Crystal	Method	Remark	Allen–Feldman κ at 100 K [W m-1 K-1]	Allen–Feldman κ at 150 K [W m-1 K-1]	Allen–Feldman κ at 200 K [W m-1 K-1]	Allen–Feldman κ at 250 K [W m-1 K-1]	Allen–Feldman κ at 400 K [W m-1 K-1]	Allen–Feldman κ at 500 K [W m-1 K-1]
amorphous Hf62Si38 oxynitride with 41% N	r2SCAN+rVV10	a learned potential made the glass; this method failed its lab check; its conductivities tend to be low	0.331	0.461	0.564	0.643	0.783	0.831